Computed values

1. polar orthorhombic (Pca21) ZrO2 with Ge on 3.12% of the cation sites and uncompensated vacancies on 3.12% of the O sites, stress-free, one quasi-random Zr31GeO62 cell, uniform polarization reversal with oxygen crossing the cation planes, through Pbcm: r2SCAN (remark: the same calculation in r2SCAN+rVV10 missed its lab check; real films switch at far lower fields) intrinsic coercive field from the path's steepest slope (forward) 12.4 MV/cm, intrinsic coercive field from the path's steepest slope (backward) 12.4 MV/cm
2. the gas-phase dissociation SbCl5⁺ → SbCl4⁺ + Cl: ωB97M-V//ωB97X-D3(BJ) (remark: not checked against measurements) dissociation energy at 0 K 0.18 eV
3. Hf at the Σ3 (112)[1-10] symmetric tilt grain boundary in bcc Mo, one solute atom per 0.73 nm²: PBEsol (remark: only its sign in r2SCAN was checked against measurements) Rice-Wang change in the work of separation per solute atom (negative if embrittling) (solute at its most stable site on either fracture surface) -0.62 eV
4. 180° domain boundary on (10-10) in wurtzite Ga0.630Sc0.370N, zigzag IDB* wall, 1 random configuration, cell size 216 sites: r²SCAN on r²SCAN+rVV10 geometries (remark: not checked against measurements) wall energy 188 mJ/m², mean barrier for the wall to move one step, held flat 305 mJ/m²
5. Al–Cl pair (neutral atoms, isolated), lowest state found, E(AB) − E(A) − E(B): scalar-relativistic PBE0 (remark: not checked against measurements) interaction energy (0.4 Å apart) 1080.5 eV, interaction energy (0.45 Å apart) 797.7 eV, interaction energy (0.5 Å apart) 587.7 eV, interaction energy (0.6 Å apart) 336.4 eV, interaction energy (0.7 Å apart) 206.5 eV, interaction energy (0.8 Å apart) 134.4 eV
6. amorphous Ga-Zn oxide (Ga:Zn = 1:1), Ga atom (neighbours O at 1.85, 1.90 and 1.92 Å; H at 1.57 Å; nearest metal Ga at 2.94 Å; 1.57 Å from the defect) at an O vacancy holding one H (charge 0; as H on metal; the missing O was bonded to 1 Ga and 3 Zn; nearest metals Ga at 1.9 Å, Zn at 2.4 Å, Zn at 2.6 Å, Ga at 2.8 Å and Zn at 2.9 Å): r2SCAN (remark: not checked against measurements; a learned potential made the glass; this method's Ga and In couplings were 30 to 70% too small in two measured radicals; the isotropic part lacks core polarization; this form is never the stable one in HSE06) isotropic ⁶⁹Ga hyperfine coupling 53.9 MHz, principal ⁶⁹Ga hyperfine value (smallest in size) 50.1 MHz, principal ⁶⁹Ga hyperfine value (middle in size) 50.4 MHz, principal ⁶⁹Ga hyperfine value (largest in size) 61.2 MHz
7. α-cristobalite SiO2(101) with 4.9 single silanols per nm², band of the O-H stretch of weakly hydrogen-bonded OH bonded to Si (the lower in wavenumber of 2 such; one mode per cell) at the reacting site before the step O-HfCl3* + N2H4 → O-HfCl2(NHNH2)* + HCl (earlier: HfCl4 binds at O-H and loses Cl as HCl), 1.6 nm² cell: rev-vdW-DF2 mean length of the stretching bonds 0.981 Å
8. cubic rocksalt (B1) Al0.67Sc0.33N doped with hafnium on 18.8% of the cation sites, charge-balanced by vacancies on 6.25% of the cation sites, 0 GPa, Al20Sc16Hf9N48 quasirandom supercell, single configuration: LDA (remark: not checked against measurements) lattice constant a 4.292 Å
9. Si(100)-(2×1):F with one F per dimer atom, etch step (*O)2(*SiF)SiF + F2(g) → (*O)2SiF2 + *SiF2 (F2 breaking the Si-Si dimer bond; O inserted in two of its back bonds), simulation box with 1.18 nm² in-plane area: RPBE//r²SCAN+rVV10 (remark: not checked against measurements) reaction energy (from the separated reactants to the product) -7.82 eV
10. monoclinic HfO2 (P21/c), vanadium (V, which isn't a vacancy) on Hf's site, net spin 0 μB at charge +1 and 1 μB at charge 0: r2SCAN (remark: the host also self-traps holes; such energies were too low in their lab check) vertical emission energy if radiative (hole capture at charge 0) 0.49 eV, vertical photoionization energy (hole release from charge +1) 2.29 eV
11. the reaction SiH3OC(CH3)(CHC(CH3)(O))* → acac* + SiH3* on Ru(10-15), acac: acetylacetonate: RPBE//rev-vdW-DF2 (remark: it probably has a faster way to split; only an estimate, as no saddle converged; a reactant or product has no intact minimum) energy of the transition state relative to the gas-phase reactant 0.10 eV
12. T-phase (P42/nmc) Hf0.5Zr0.5O2 (001) film with 12 layers of metal ions and vacuum on both sides, orientation given in the axes of a 3.6 × 3.6 × 5.2 Å cell, Hf planes alternating with Zr planes, both faces clean: r²SCAN+rVV10 (remark: not checked against measurements; the k-mesh can miss a band edge) ionisation energy (mean of both faces) 7.62 eV, electron affinity (mean of both faces) 3.56 eV, calculated band gap (counting any surface states) 4.1 eV
13. layered hexagonal (held flat) Ga0.75Sc0.25N with Lu on 2.08% of the cation sites, stress-free, one quasi-random Ga35Sc12LuN48 cell: PBEsol (remark: not checked against measurements) lattice constant a 3.430 Å, lattice constant c 4.568 Å
14. gold (Fm-3m), Ni on Au's site at the coherent twin boundary on (111): r2SCAN (remark: this method missed its lab check) change in the fault energy per 1% of sites (estimated for a dilute random solution) 1.2 mJ/m²
15. the gas-phase dissociative electron attachment e⁻ + Ru(PhEt)(chd) → Ru(PhEt)⁻ + chd, PhEt: ethylbenzene, chd: 1,3-cyclohexadiene: PBE0-D3(BJ)//ωB97X-D3(BJ) (remark: not checked against measurements) thermochemical threshold energy at 0 K 3.14 eV
16. gas-phase reaction Zn(OtBu)2 → Zn(OH)(OtBu) + Me2C=CH2: r²SCAN-D4//PBE0-D3(BJ) (remark: not checked against measurements) activation enthalpy at 298 K (one step) 225.3 kJ/mol
17. reaction Ti(N(CH3)2)3Cp(NH)* → Ti(N(CH3)2)2Cp(NH)* + N(CH3)2* on N/Ti-terminated TiN(100): rev-vdW-DF2 (remark: this method puts whole depositions too far uphill) reaction energy (each species adsorbed separately) -1.35 eV
18. IGZO (P2/m), Si_Ga-V_Zn pair, Ga and Zn ordered in rows, charge 0, spin 1/2, about C1 symmetry, nucleus: In with 6 O at 2.10 to 2.28 Å, 4.59 Å from the atom with the most spin: r²SCAN on HSE06 geometries (remark: this charge is never the stable one) quadrupole coupling eQVzz/h of ¹¹⁵In 214 MHz, net spin on the atom (in its Voronoi cell) 0.000 electrons
19. H atom transfer from adsorbed SiHF3 to the Si-terminated C54-TiSi2(111) surface, leaving SiF3*: harmonic transition-state theory on optB88-vdW//rev-vdW-DF2 (remark: the same calculation in rev-vdW-DF2 missed its lab check on barriers; a pose with a barely broken bond is lower; DFT didn't follow the whole path) log10 of the forward rate constant in s⁻¹ (200 °C) 8.1, log10 of the forward rate constant in s⁻¹ (300 °C) 8.6, log10 of the forward rate constant in s⁻¹ (400 °C) 8.9
20. MgO (Fm-3m), Ti on Mg's site: r2SCAN distance from the Ti atom to its nearest neighbour, O (charge 0) 2.17 Å, displacement of the Ti atom from the lattice site (charge 0) 0.00 Å
21. reaction 1/2 Co2(CO)8(g) + 2 SiH3CH3(g) → CoSi2(s) + 4 CO(g) + 2 H2(g) + 2 CH4(g): RPBE//rev-vdW-DF2 (remark: this method missed its lab check, putting depositions too far uphill) electronic reaction energy 0.76 eV, reaction free energy with each gas at 1 bar (200 °C) -2.72 eV, reaction free energy with each gas at 1 bar (300 °C) -3.40 eV, reaction free energy with each gas at 1 bar (400 °C) -4.08 eV
22. SiCl2* dissociation to SiCl* + Cl* on CO/Rh(111) with 7.9 CO species/nm², slab area 1.01 × 10⁻¹⁴ cm² per cell: harmonic transition-state theory on optB88-vdW//rev-vdW-DF2 (remark: the same calculation in rev-vdW-DF2 missed its lab check on clean surfaces' barriers; any barrier to entering the layer is left out) log10 of the reaction probability per collision from the gas (300 °C, if the layer doesn't block it) 0.0
23. reaction H2O* + O* → 2 OH* on Si-terminated PtSi(011) (axes b < a < c): r²SCAN+rVV10//rev-vdW-DF2 (remark: not checked against measurements; the surface itself rearranges) reaction energy (each species adsorbed separately) -2.17 eV
24. the gas-phase reaction CH2CHCHCH2 → CH2CHCCH2 + H: rev-vdW-DF2//PBE0-D3(BJ) reaction enthalpy at 298 K 405.6 kJ/mol